Simulation summary

| Formula | Space group | Method | Result |
|---|---|---|---|
| C6H2O2Cl4·3H2O | P-1 | r2SCAN + spin-orbit coupling | VB spin splitting 0.00 meV; spin-splitting coefficient α$_{VB}$ 0.00 eV Å; spin splitting of the conduction band 0.00 meV; conduction-band spin-splitting constant α 0.00 eV Å |
| tetragonal TlBi$_2$O$_4$Br | P4/mmm, No. 123 | r2SCAN + spin-orbit coupling | VB spin splitting 0.00 meV; spin-splitting coefficient α$_{VB}$ 0.00 eV Å; spin splitting of the conduction band 0.00 meV; conduction-band spin-splitting constant α 0.00 eV Å |
| triclinic C$_{17}$H$_{16}$O$_4$ | P1, No. 1 | r2SCAN + spin-orbit coupling | VB spin splitting 0.00 meV; spin splitting of the conduction band 0.00 meV |
| tetragonal SiC (carborundum) | P4$_2$/mnm, No. 136 | r2SCAN + spin-orbit coupling | VB spin splitting 0.00 meV; spin-splitting coefficient α$_{VB}$ 0.00 eV Å; spin splitting of the conduction band 0.00 meV; conduction-band spin-splitting constant α 0.00 eV Å |
| triclinic C$_{12}$H$_{13}$Cl$_3$N$_4$O | P$\bar{1}$, No. 2 | r2SCAN + spin-orbit coupling | VB spin splitting 0.00 meV; spin-splitting coefficient α$_{VB}$ 0.00 eV Å; spin splitting of the conduction band 0.00 meV; conduction-band spin-splitting constant α 0.00 eV Å |
| Al2SnCl8 | C2/c | r2SCAN + spin-orbit coupling | VB spin splitting 0.00 meV; spin-splitting coefficient α$_{VB}$ 0.00 eV Å; spin splitting of the conduction band 0.00 meV; conduction-band spin-splitting constant α 0.00 eV Å |
| delta-gallium monoselenide | - | r2SCAN + spin-orbit coupling | VB spin splitting 0.00 meV; spin splitting of the conduction band 0.00 meV |
| orthorhombic NaBr·H$_2$O | Pmma, No. 51 | r2SCAN + spin-orbit coupling | VB spin splitting 0.00 meV; spin-splitting coefficient α$_{VB}$ 0.00 eV Å; spin splitting of the conduction band 0.00 meV; conduction-band spin-splitting constant α 0.00 eV Å |